Computed values

formula; symmetry; case; functional; remark; result
V_Ga–O_N defect pair at the 180° domain wall on the (21-30) plane of wurtzite GaN; -; an IDB* with a kink every 2½ cells, whose step moves those kinks, charge -2, defect at (0.333, 0.667, 0) and (-0.333, 0.333, 0) of the non-polar parent's cell, one defect per 87 Å² of wall; LDA on r2SCAN+rVV10 geometries; "not checked against measurements; uncorrected for its images' field, which can attract the wall"; "defect–wall interaction energy, with attraction counted as positive 0.612 eV; magnitude of the energy change of the defect from one domain to the other 0.000 eV"
molecular N₂ trapped interstitially in an amorphous In/Ga/Zn oxide, In:Ga:Zn = 3:1:1; -; at a site beside a void where it rests at charge 0 as an N2 molecule, with N bonded to In at 2.62 Å, and N bonded to no metal, Fermi level at the conduction band minimum, against N2 gas; HSE06 (relaxed in HSE06); "a learned potential made the glass; not checked against measurements; without dispersion; one site in one model"; formation energy in charge state 0 1.44 eV
adsorbed CHOH on Si-terminated C54-TiSi₂(111); -; -; optB88-vdW//rev-vdW-DF2; the same calculation in rev-vdW-DF2 missed its lab check; formation energy relative to CH₄(g), H₂O(g) and H₂(g) 1.83 eV
F-substituted, OH-terminated amorphous SiO₂ (rearranged, 0.7 OH nm⁻² replaced); -; reaction OH(surface) + HF(g) → F(surface) + H2O(g), 1.45 nm² cell; HSE06//r2SCAN+rVV10; "not checked against measurements; one patch of a glass that a learned potential made"; mean energy of reaction for building up this coverage from zero -0.38 eV
pristine Si–O bond near the a-SiO₂/a-InGaZnO₄ interface (structural model 2); -; 0.8 Å into the amorphous SiO2 from interface 2, total charge 0, reaction: Si-O + H2 → Si-H + H-O; hybrid DFT (HSE06); "one path at one site in one model; an end point may not be fully relaxed; more than one step, with one saddle converged; not checked against measurements"; reverse reaction barrier 0.19 eV
clean Si(111)-2×2 with adatoms; -; band of the antisymmetric deformation of SiH3 bonded to Si (2 modes per cell) at the reacting site after the step Si2H6(g) → Si2H5* + H* (at an adatom and the nearest rest atom (bare Si and bare Si)), 1.5 nm² cell; r2SCAN+rVV10; the product may have lower forms; "harmonic vibrational frequency (intensity-weighted average) 932 cm^-1; ω_harm (D in place of H) 670 cm^-1"
hydroxylated m-HfO₂(-111) with terminal and bridging OH coverages of 2.3 and 2.3 nm⁻²; -; "C atom (in C12H30HfN3; bonded to 2 H, N and C; one of 5 alike) of the adsorbed product of the step O-H* + Hf(NEt2)4 → O-Hf(NEt2)3* + HNEt2, coverage 0.76 per nm²"; r2SCAN ΔSCF on r2SCAN+rVV10 geometries; "not checked against measurements; the product may have lower forms"; "core-level C 1s binding-energy shift (relative to C bonded to 2 H, N and C in gaseous Hf(NEt2)4) -0.05 eV; initial-state part of the C 1s shift (relative to C bonded to 2 H, N and C in gaseous Hf(NEt2)4) 0.72 eV; final-state (screening) part of the C 1s shift (relative to C bonded to 2 H, N and C in gaseous Hf(NEt2)4) -0.77 eV"
clean Ga-adatom GaN(0001)-(2×2) surface; -; neutral Mg atom on Ga's site, 1.05 nm² cell; r2SCAN+rVV10; the polar slab has an unscreened field; "Bader charge of the Mg atom (in an adatom's place) 1.16 e; Bader charge of the Mg atom (in the top atomic layer (a site that bears an adatom)) 1.67 e; Bader charge of the Mg atom (in the top atomic layer (a threefold site)) 1.69 e; Bader charge of the Mg atom (in the third atomic layer) 1.69 e; Bader charge of the Mg atom (in the fifth atomic layer) 1.70 e"
Ir(111), with a quarter layer of O in fcc hollows (2×2); -; "C atom (bonded to 3 H and C; one of 2 alike) of intact adsorbed AlMe2(OiPr), coverage 0.98 per nm²"; r2SCAN+rVV10; at best metastable, as a reacted form is lower; "bond length d(C-H) 1.09 Å; bond distance R(C–C) 1.52 Å; perpendicular height above the outermost heavy atom of the adsorbate-free substrate 2.7 Å"
Si–V pair (neutral atoms, isolated); -; lowest electronic state found, relative to the separate atoms; scalar-relativistic r2SCAN; "not checked against measurements; r2SCAN's free V atom has a configuration that isn't the lowest in CCSD(T)"; "interaction energy at a separation of 1.4 Å 9.408 eV; interaction energy at a separation of 1.5 Å 5.227 eV; interaction energy at a separation of 1.6 Å 2.444 eV; interaction energy at a separation of 1.8 Å -0.600 eV; interaction energy at a separation of 2 Å -1.774 eV"
Σ9 (111)/(-1-15)[1-10] asymmetric tilt grain boundary in bcc Mo; -; -; DFT (r2SCAN); -; min. Mo-Mo interatomic distance, d_min 2.47 Å
Cu_6/θ-TaN(0001):NH (1 ML, on the next N sites); -; lowest heaped or upright form; DFT-PBEsol; an idealized termination; "shortest intracluster Cu–Cu distance 2.33 Å; closest contact with a surface N atom 2.02 Å; qB(cluster) 0.75 e; Σm_Hirshfeld over the cluster atoms (spin only) 0.0 μB; cluster–substrate binding energy excluding the relaxation of the detached cluster (positive = bound) 2.95 eV"
interstitial H in non-crystalline In-Zn oxide of metal ratio In:Zn = 1:3; -; 153-atom sample no. 2, Fermi level at the conduction band minimum, against ½H2; DD-PBE0; "a learned potential made the glass; not checked against measurements; includes a lasting rearrangement of the glass"; minimum formation energy across sites in the -1 charge state (O–H configuration with two electrons trapped nearby) 0.19 eV
gas-phase protolysis Pt(MeCp)(CH3)3 + CH3OH → Pt(CH3O)(CH3)3 + MeCpH; -; MeCpH: 1-methylcyclopentadiene; PBE0-D3(BJ)//ωB97X-D3(BJ); the same calculation in ωB97M-V missed its lab check on transition metals' reaction enthalpies; ΔH_rxn at 298 K 146.1 kJ/mol
nickel monoaluminide; Pm-3m, no. 221; freestanding (100) thin film (t = 0.72 nm), 5 atomic layers, both faces Al-terminated; PBEsol on rescaled r2SCAN geometries; not checked against measurements; "excess energy with respect to bulk at 0 K with metallic aluminum as the reference for surplus atoms 0.312 eV/atom; 0 K surface excess energy per nominal area with a metallic Al reservoir for off-stoichiometric atoms 1.53 J m⁻²"
gas-phase ligand exchange between ZrF₄ and BH₃ to form ZrHF₃ and BH₂F; -; -; ωB97X-D3(BJ); -; "Zr–H internuclear separation for the new bond in the first-listed product 1.85 Å; Mayer bond order of the first product's new zirconium–hydrogen bond 0.97; Hirshfeld partial charge on the Zr atom of the first product 0.95 e; r_B–F (new bond in product 2) 1.32 Å; BO_Mayer(B–F) of the new bond in product 2 1.21; Hirshfeld charge on B in the second product 0.26 e"
4H-SiC; P63mc; P on C's site next to interstitial O, in its lowest form at each charge; hybrid DFT (HSE06); not checked against measurements; "lowest principal value of the force dipole tensor at defect charge q = -1, Fermi level at the top of the valence band (positive when it dilates the crystal) 28.9 eV; middle eigenvalue of the elastic dipole tensor, charge state -1, EF at the valence band maximum (positive for lattice expansion) 30.3 eV; largest principal value of the elastic dipole tensor in charge state -1 with the Fermi level at the VBM (positive for lattice expansion) 35.4 eV"
amorphous GaZnO_x (Ga/Zn = 5/1); -; Ga atom (bonded to 5 O at 1.84 to 2.30 Å), defect-free, quenched sample 2; DFT (r2SCAN); "such values missed their lab check; a learned potential made the glass; the sign means little, as η is near 1"; "⁷¹Ga quadrupole coupling C_Q (eQV_zz/h) -19.3 MHz; EFG tensor asymmetry 0.92"
GaN:Zn,Nb (4.17 and 2.08 cat%, respectively), layered hexagonal structure with the layers fixed flat; -; stress-free, one quasi-random Ga45Zn2NbN48 cell; DFT-PBEsol; not checked against measurements; relative energy (wurtzite phase = 0) 420.4 meV per formula unit
TiH(NH₂)* → Ti(NH₂)* + H* on N/Ti-terminated TiN(100); -; -; r2SCAN+rVV10//rev-vdW-DF2; this method puts whole depositions too far uphill; reaction energy relative to isolated adsorbed species, without coadsorbate interactions 1.27 eV
freestanding (001)-oriented brookite (Pbca) TiO₂ film 4 cation layers thick; -; indexed on a 9.2 × 5.4 × 5.1 Å cell, bare; r2SCAN+rVV10; not checked against measurements; "⟨d_bond⟩ in cation layer 1 from the surface (both faces averaged) 1.867 Å; ⟨d_bond⟩ in cation layer 2 from the surface (both faces averaged) 1.937 Å"
the gas-phase dissociative ionization e⁻ + CH2SiH3 → SiH3CH + H⁺ + 2 e⁻; -; parent molecule: silylmethyl radical; r2SCAN-D4//ωB97X-D3(BJ); not checked against measurements; reaction threshold energy from thermochemistry at 0 K 17.92 eV
Si_Al substitutional defect at the Σ5 (310)[001] symmetric tilt GB in CuAl₂ (θ); -; one solute atom per 0.91 nm²; DFT (r2SCAN); not checked against measurements; "change in Griffith work of interfacial separation per solute atom (Rice-Wang, negative if embrittling), solute kept at the site where cleavage finds it -0.05 eV; change in work of separation per area, solute retained at the site exposed by cleavage -0.01 J m⁻²; FS segregation energy of the solute from a substitutional site in bulk CuAl₂, solute remaining at the site exposed by cleavage (negative = bound) -0.27 eV"
wurtzite gallium(III) nitride; -; H in an interstitial position (Hᵢ), charge -1; DFT (r2SCAN); such values missed their lab check; "initial-state N 1s core-level shift (CLS) in binding energy vs. pristine bulk, mean over 3 atoms 2.3 Å from the defect centre -0.54 eV; initial-state N 1s core-level shift (CLS) in binding energy vs. pristine bulk, mean over 3 atoms 2.4 Å from the defect centre -0.78 eV"